According to HSEsol, AlV5 [Cmmm] has a DOS within ~0.4 eV of EF of 0.591 states/eV per atom, an isotropic shear modulus μ (Hill approximation) of 69.94 GPa, a Hill-averaged Young's modulus of 187.5 GPa, a Poisson's ratio (Hill) of 0.341, a longitudinal sound velocity vl (polycrystalline) of 6.972 km/s and a polycrystalline transverse sound velocity of 3.428 km/s.

According to DFT-LDA, a neutral Ti vacancy (site 1 of 2) in TiMoC [R3m] (24-atom cell) has a DOS within ~0.4 eV of EF of 0.731 states/eV per atom.